tetragonal Ta8W [I4/mmm], N_i^0, supercell of 27 atoms, under tungsten-rich conditions by BLYP (remark: doubtful: it includes the strain energy of another functional's geometry) → ΔE_f -1.66 eV
Mn4As6S3 [R3m], Si substituting for As (site 2 of 4), 1 in 12 by PBEsol+DMFT → maximum long-time d-shell magnetic moment in the paramagnetic phase 0.318 μ_B, largest instantaneous d-shell magnetic moment 1.962 μ_B
K2BeGeTe4 [I-4], neutral Ge vacancy, 32-atom cell, from the pure elements by DFT (PBEsol) → ΔE_f 1.55 eV
stannite CZGeSe, Al_Ge, on 1 of 4 sublattice sites by rVV10 (remark: doubtful: it includes the strain energy of another functional's geometry) → substitution energy E_sub -1.59 eV
TaPdCu4 [F-43m], W substituting for Ta, 1 in 4 by DFT-LDA (remark: doubtful: the average over energy may be far from the value at the Fermi level itself, and can even change the other way) → density of states within about 0.4 eV of the Fermi energy 0.489 states/eV per atom
monoclinic Cr5Se2Te6 [C2/m], vanadium-for-Cr substitution (next to 1 Cr, 1 Se and 5 Te), on 1 of 10 sublattice sites by DFT (r2SCAN) → density of states within about 0.4 eV of the Fermi energy 0.343 states/eV per atom, spin polarization near the Fermi level 59.29 %, net magnetic moment of the simulation cell (spin only) 27.67 μ_B, highest spin moment of any atom 3.324 μ_B
ZrPt4Pd [Cmcm], (010) surface, 5.9 Å film by r²SCAN+SOC → vacuum work function 4.72 eV
(010) monoclinic CuGeP3Si surface [Cm], film thickness 3.7 Å by DFT (r2SCAN) → specific surface energy 0.73 J m⁻²
tetragonal BiIn2Pt9 [P4/mmm], Pt_In^0, supercell size: 24 atoms, reference: pure elements by r²SCAN+SOC (remark: doubtful: it includes the strain energy of another functional's geometry) → ΔE_f 2.26 eV
tetragonal IrNi3Si4Zr2 [P-4m2], V_Ir^0, calculated in a cell of 40 atoms by DFT (PBEsol) → density of states within about 0.4 eV of the Fermi energy 0.398 states/eV per atom
tetragonal Ga2Pt4Sr [P42/mnm] by r²SCAN-L → density of states within about 0.4 eV of the Fermi energy 0.378 states/eV per atom
orthorhombic BaF8Mo2 [Immm], V_F^0 (site 1 of 3), calculated in a cell of 33 atoms by hybrid DFT (HSE06) (remark: not the ground state) → calculated largest E_g near the Fermi energy 2.462 eV, calculated electronic gap between occupied and empty levels 2.462 eV, net magnetic moment of the simulation cell (spin only) 19 μ_B, highest spin moment of any atom 2.058 μ_B
monoclinic CrHfN3Ta [C2/m] by hybrid DFT (HSE06) → calculated E_g 0.00 eV
(110) tetragonal Ca2SrZn3 surface [P4/mmm], film thickness 7.8 Å by hybrid DFT (HSE06) → density of states within about 0.2 eV of the Fermi energy 0.679 states/eV per atom
1T-tantalum disulphide [P-3m1], In_Ta, on 1 of 9 sublattice sites by r²SCAN+rVV10 → density of states within about 0.4 eV of the Fermi energy 0.428 states/eV per atom
tetragonal Al2CuSe4 [I-42m] by DFT (PBEsol) → lowest optical phonon frequency at Γ (imaginary shown as negative) 79.19 cm-1
(001) orthorhombic GaRh6Sc5 surface [Immm], film thickness 6.7 Å by hybrid DFT (HSE06) → vacuum work function 4.15 eV
(10-10) trigonal Cd2MgSe3 surface [P-3m1], film thickness 6.8 Å by hybrid DFT (HSE06) → calculated minimum vertical band gap 1.614 eV
(100) tetragonal Cd5Se4Te surface [I-4], film thickness 9.7 Å by hybrid DFT (HSE06) → IP 6.01 eV
PtCu4 [I4/m], (001) surface, 7.4 Å film by SOGGA → density of states within about 0.2 eV of the Fermi energy 0.358 states/eV per atom
rhombohedral AlCdSbSe [R3m], Bi_Sb, on 1 of 16 sublattice sites by DFT (PBEsol) → substitution energy E_sub 0.48 eV
tetragonal AlGa2Ta [I4/mmm] by DFT (PBEsol) → atomic volume 15.3 A^3/atom
tetragonal GaInNi6 [P4/mmm] by PBEsol+DMFT → maximum long-time d-shell magnetic moment in the paramagnetic phase 0.217 μ_B, largest instantaneous d-shell magnetic moment 1.024 μ_B
InGa3Al3P7 [R3m], neutral Al vacancy (site 2 of 3), 42-atom cell by hybrid DFT (HSE06) → calculated largest E_g near the Fermi energy 0.966 eV, calculated electronic gap between occupied and empty levels 0.074 eV, net magnetic moment of the simulation cell (spin only) 3 μ_B, highest spin moment of any atom 0.427 μ_B
monoclinic Al2AsN [Cm] by TPSS → CBM effective mass 0.19 mₑ
(110) tetragonal CuSr2 surface [I4/mmm], film thickness 8.0 Å by DFT (PBEsol) → vacuum work function 2.61 eV
SrMn2C2 [I4/mmm], (100) surface, 7.1 Å film by DFT (r2SCAN) → mean nearest-neighbour distance 2.102 angstrom, slab thickness between the outermost nuclei 5.287 angstrom, shortest nearest-neighbor distance 1.874 angstrom
1T-niobium(IV) sulfide, Au_Nb, on 1 of 9 sublattice sites by LDA+SOC → density of states within about 0.4 eV of the Fermi energy 0.508 states/eV per atom
orthorhombic vanadium(IV) oxyfluoride (VOF2) [Pnn2] by hybrid DFT (HSE06) → calculated electronic gap between occupied and empty levels 3.414 eV, highest spin moment of any atom 0.823 μ_B
(110) tetragonal HgO2Zn surface [I-42d], film thickness 7.0 Å by hybrid DFT (HSE06) → calculated E_g 2.69 eV
Mg2YBiO6 [R3], neutral Y-on-Mg antisite (site 1 of 2), 40-atom cell, from the pure elements by r²SCAN+D3(BJ)-ATM → ΔE_f -1.79 eV
L12 trinickel aluminide, Rh_Al, on 1 of 8 sublattice sites by PBEsol+DMFT → maximum long-time d-shell magnetic moment in the paramagnetic phase 0.236 μ_B, largest instantaneous d-shell magnetic moment 1.250 μ_B